DFT results

r2SCAN+rVV10 predicts that In₃₄.₇Zn₆.₆O₅₈.₇ glass (remark: a learned potential made the glass) has a specific heat capacity in the harmonic approximation at 500 K of 0.426 J/g·K and a specific heat capacity in the harmonic approximation at 600 K of 0.437 J/g·K.
r2SCAN+rVV10 predicts that Nb₁₇.₆Zr₅.₅Te₇.₃O₆₉.₆ glass (remark: a learned potential made the glass) has a specific heat capacity in the harmonic approximation at 500 K of 0.529 J/g·K and a specific heat capacity in the harmonic approximation at 600 K of 0.547 J/g·K.